Calculated properties

1. Si: the Si(001) surface with 1 N, 2 O and 2 H added, structure 251ba1: PBEsol energy relative to the starting structure -1.84 eV